Compound	Symmetry	Method	Result
Zn35FeO36	P3m1	r2SCAN meta-GGA	net magnetization 0.1 μB/atom
Pb3Te2Br2	C2/m	r2SCAN+rVV10	volume per atom 36 Å³/atom
Nb2Te(001) surface	P4/nmm	r2SCAN+rVV10	specific surface energy 0.3 J/m2
Ba7SrNb16O48	Fmm2	r2SCANh	formation energy -3.1 eV per atom